Simulation summary

With harmonic transition-state theory on r2SCAN+rVV10//rev-vdW-DF2, we obtain for the reaction chd* → cyclo[CH2CHCHCHCHCH]* + H* on Ru(0001) precovered with 1.3 cod per nm² (1.59 nm² cell, chd: 1,3-cyclohexadiene, cod: 1,5-cyclooctadiene) (remark: the same calculation in rev-vdW-DF2 missed its lab check on clean surfaces' barriers; any barrier to entering the layer is left out; may be too fast, as any rise to the separated fragments isn't counted) a log10 γ (reaction probability per gas-phase collision with the surface, no blocking by the layer, 300 °C) of 0.0.

Calculations on subsurface interstitial O under the Co/Si-terminated CoSi(100) surface (the most weakly bound atom of an adsorbed layer of 10.3 O atoms/nm² (8 per cell), with the others left on the surface, most stable site 2.15 to 4.3 Å deep) with rev-vdW-DF2 yield an O height above the topmost atoms of the clean surface of -2.91 Å, an O–Si NN distance of 1.73 Å, an O–Co NN distance of 1.86 Å, a shortest distance from this oxygen atom to another oxygen atom of the layer of 4.32 Å and a Bader effective charge of O of -1.51 e.

With HSE06 ΔSCF on r2SCAN geometries, we obtain for an O atom (neighbours Ga at 1.87 Å (which has 5 O), Ga at 2.10 Å (5 O), In at 2.14 Å (6 O), In at 2.26 Å (5 O); 2.49 Å from the defect) at an O vacancy with one H 2.3 Å away (charge -1; as H on metal; the missing O was bonded to 1 In and 3 Ga; the metals nearest to the vacant site are Ga at 1.6 Å, Ga at 1.7 Å, Ga at 2.3 Å, In at 2.7 Å and Ga at 3.3 Å) in a-InGaO (In:Ga = 1:2) (remark: not checked against measurements; a learned potential made the glass; metals trap two of the electrons, and in HSE06 such forms are almost never as stable as charge +1; without the cell's charged background, about 0.2 eV higher per unit of positive charge) an E_B(O 1s) − ⟨E_B(O 1s, defect-free film)⟩ of -0.98 eV.

With r2SCAN molecular dynamics, we obtain for one impact of a neutral 25 eV Ar atom on β-Si3N4 (0001) with 6.0 NH2 and 6.0 NH per square nanometre, in which 4.0 NH2 per square nanometre have been exchanged for F (normally incident, aimed 1.43 Å from F at depth 0.2 Å and 1.64 Å from H at depth 0.8 Å, substrate temperature 0 K, depths relative to the highest substrate atom, negative above it) (remark: one trajectory, not a mean) a potential energy change at 1.2 fs of -0.03 eV, a potential energy change at 7.1 fs of 0.09 eV, a potential energy change at 13 fs of 1.07 eV, a potential energy change at 19 fs of 4.21 eV, a potential energy change at 26.9 fs of 8.43 eV and a potential energy change at 31.4 fs of 11.42 eV.

Calculations on the reaction O-H* + SiH3Cl → O-SiH3* + HCl (first ligand exchange) on monoclinic HfO2(-111) hydroxylated to 2.3 terminal OH/nm² and 2.3 bridging OH/nm² (1.31 nm² supercell) with RPBE//r2SCAN+rVV10 (remark: not checked against measurements) yield a reactant adsorption energy (negative if bound) of -0.07 eV and a ΔE_rxn (separated reactants → separated products, best site found) of 0.44 eV.

Calculations on the SiBr3N(CH3)2 adsorbate on a Mo/Si-terminated (110) slab of tetragonal MoSi2 with optB88-vdW//rev-vdW-DF2 (remark: the same calculation in rev-vdW-DF2 missed its lab check; an adsorbate has partly split) yield an adsorption energy E_ads (negative = bound) of -2.33 eV and a formation energy with respect to gaseous CH4, NH3, SiH4, HBr and H2 of -3.41 eV.

With PBEsol on HSE06 geometries, we obtain for the scandium-arsenic pair (ScSi–AsSi) in 4H-carborundum (4H polytype, charge +1, spin 1/2, on the hexagonal site of Si and the quasi-cubic site of Si, about Cs symmetry, nucleus: Si with 4 C at 1.87 to 1.89 Å, 4.5 Å from the atom with the most spin, mean of 2 alike) (remark: the isotropic part lacks core polarization) a ²⁹Si isotropic hyperfine coupling constant of -3.16 MHz and a ²⁹Si dipolar hyperfine coupling T (A∥ = a_iso + 2T) of -2.12 MHz.

Calculations on the reaction HfCpNCl* → HfCpN* + Cl* on Hf/N-terminated HfN(100) with r2SCAN+rVV10//rev-vdW-DF2 (remark: this method puts whole depositions too far uphill) yield a reaction energy relative to isolated adsorbed species, without coadsorbate interactions of 0.28 eV.

With ωB97M-V with measured sublimation enthalpies, we obtain for the reaction MoOCl4(g) + 4/7 (CH3)2NNH2(g) → Mo(s) + 4/7 HCN(g) + 4/7 CO(g) + 2/7 N2(g) + 3/14 O2(g) + 4 HCl(g) (remark: this method missed its lab check) a reaction enthalpy ΔH at T = 298 K of 1.05 eV.

With HISS, we obtain for Au on Si's site with added H near the interface of HfO2/SiO2 on Si0.75Ge0.25(001) strained to Si (3.0 Å into the Si0.75Ge0.25 from interface 1, the upper (001) face of Si0.75Ge0.25 against SiO2) (remark: one site in one model; not checked against measurements) a binding energy E_b referenced to an isolated H atom, positive for a bound state, with the defect charge unchanged at +1 of 2.21 eV, a binding energy E_b referenced to an isolated H atom, positive for a bound state, with the defect charge unchanged at 0 of 2.28 eV, a binding energy E_b referenced to an isolated H atom, positive for a bound state, with the defect charge unchanged at -1 of 2.02 eV, a binding energy E_b referenced to an isolated H atom, positive for a bound state, with the defect charge unchanged at -2 of 2.01 eV, a H binding energy E_b (free-atom reference, E_F at the Si0.75Ge0.25 VBM, positive = bound) of 2.28 eV and an energy cost of removing the bound H as a free atom with E_F at mid-gap of Si0.75Ge0.25 of 2.09 eV.

Calculations on an additional O atom in a-Ru50Ti50 (averaged over structural models, excluding tunneling) with PBEsol + harmonic transition-state theory on rescaled r2SCAN geometries and vibrations (remark: not checked against measurements; for H in metallic glasses such barriers are mostly above the measured ones; a learned potential made the glass; may be off by several orders of magnitude) yield a common logarithm of the diffusion coefficient D (m² s⁻¹) at 25 °C of -36.1, a common logarithm of the diffusion coefficient D (m² s⁻¹) at 100 °C of -30.2 and a common logarithm of the diffusion coefficient D (m² s⁻¹) at 400 °C of -19.7.

With HSE06 hybrid DFT, we obtain for Mg on C's site next to S on C's site in C in Fd-3m (charge +1, spin 1/2, about C3v symmetry, nucleus: C with 4 C at 1.47 to 1.57 Å, 1.47 Å from the atom with the most spin, mean of 6 alike) a smallest-magnitude principal component of the carbon-13 HFC tensor of -7.35 MHz, a ¹³C hyperfine tensor eigenvalue with the second-largest absolute value of -8.78 MHz, an A(¹³C) principal value (largest in magnitude) of -9.29 MHz and a core polarisation term of the ¹³C isotropic HFCC of 0.73 MHz.